Simulation summary

Formula & Symmetry & System & Theory & Remark & Electron affinity (EA) [eV] & experimental value \\
\hline
Zn$_5$S$_3$Se$_2$ & R3m, no. 160 & (11$\bar{2}$0)-oriented surface, film thickness 7.7 Å & PBEsol & - & 3.6 & - \\
GeBiSbTe4 & R3m & sheet, 2 layers & LDA & doubtful & 4.4 & - \\
BiSbSe$_3$ & R3m, no. 160 & atomically thin sheet, layer count 2 & PBE+D3(BJ) & doubtful & 5.0 & - \\
3C-SiC & - & (110)-oriented surface, 9.3 Å layer with hydrogen surface passivation & PBEsol+D3(BJ) & - & 3.2 & - \\
Ga$_3$PAsSb & Imm2, no. 44 & (010)-oriented surface, film thickness 8.1 Å & WC & - & 4.0 & - \\
2H-WSSe & - & atomically thin sheet, layer count 4 & PBE+D3(BJ) & doubtful & 3.3 & - \\
orthorhombic tridymite (SiO$_2$) & C222$_1$, no. 20 & (110)-oriented surface, film thickness 13.2 Å & HSE06@PBE & - & 4.4 & SiO2 (phase not stated): electron affinity 0.9 eV \\
WSeTe & P-3m1 & sheet, 1 layer & LDA & doubtful & 4.2 & - \\
ε-GaTe & - & atomically thin sheet, layer count 2 & r2SCAN+D4 & doubtful & 3.9 & - \\
MgZnSe$_2$ & R3m, no. 160 & (11$\bar{2}$0)-oriented surface, film thickness 6.1 Å & PBEsol+D3 & - & 3.3 & - \\
GaSe & - & sheet & HSE06@PBE & - & 3.3 & - \\
In$_3$GaN$_4$ & R3m, no. 160 & (11$\bar{2}$0)-oriented surface, film thickness 8.6 Å & PBEsol+D3 & - & 4.6 & - \\
ScInN2 & Pmmn & (010) surface, 9.2 Å film & PBE & - & 2.9 & - \\
Zn$_3$SSe$_2$ & P3m1, no. 156 & (11$\bar{2}$0)-oriented surface, film thickness 6.0 Å & PBE & - & 3.7 & - \\
ZnCd$_3$Se$_4$ & I$\bar{4}$2m, no. 121 & atomically thin sheet, layer count 2 & PBE+D3(BJ) & - & 4.4 & - \\
MoSeTe & P-3m1 & sheet, 4 layers & PBE+D3(BJ) & - & 4.4 & - \\